Calculations on KNa₂CuF₆ (P2₁/c, monoclinic) with r2SCAN yield an opposite-spin valence band edge below the VBM of 0.62 eV and an absolute difference between majority- and minority-spin CBM energies of 4.51 eV.
With r2SCAN, we obtain for CsCu₂Se₂ (I4/mmm, tetragonal) a Cu quadrupolar coupling magnitude of 14.8 MHz, a position of the highest-frequency peak in the copper NQR spectrum of 7.40 MHz, an electric field gradient V_zz at Se of -9.46 ×10²¹ V/m² and a quadrupole asymmetry parameter for selenium of 0.00.